Computed values

Q: What does G₀W₀@r2SCAN, before the exciton give for scheelite-type LiBiF4?
A: The calculated G0W0 band gap without excitonic effects is 7.91 eV.

Task: estimate the G₀W₀@r2SCAN, before the exciton result for trigonal KMgRhF6 (P312, #149).
Answer: calculated G0W0 band gap without excitonic effects 6.65 eV

Task: estimate the G₀W₀@r2SCAN, before the exciton result for rhombohedral Ba2Ag2Te3 (R-3m, #166).
Answer: calculated G0W0 band gap without excitonic effects 2.33 eV

Task: estimate the G₀W₀@r2SCAN, before the exciton result for orthorhombic CrO3 (Ama2, #40).
Answer: calculated G0W0 band gap without excitonic effects 3.94 eV

Q: What does G₀W₀@r2SCAN, before the exciton give for rhombohedral MgCN2 (R-3m, #166)?
A: The calculated G0W0 band gap without excitonic effects is 6.74 eV.

Task: estimate the G₀W₀@r2SCAN, before the exciton result for tetragonal CaLa2Te4 (I-42d, #122).
Answer: calculated G0W0 band gap without excitonic effects 2.21 eV

Q: What does G₀W₀@r2SCAN, before the exciton give for CsAs4O6Cl (P6/mmm)?
A: The calculated G0W0 band gap without excitonic effects is 5.87 eV.

Q: What does G₀W₀@r2SCAN, before the exciton give for CdZn(SCN)4 (C2)?
A: The calculated G0W0 band gap without excitonic effects is 6.83 eV.

Q: What does G₀W₀@r2SCAN, before the exciton give for cubic double perovskite Sr2AlSbO6?
A: The calculated G0W0 band gap without excitonic effects is 5.07 eV.

Task: estimate the G₀W₀@r2SCAN, before the exciton result for monoclinic Sr(SCN)2 (C2/m, #12).
Answer: calculated G0W0 band gap without excitonic effects 5.97 eV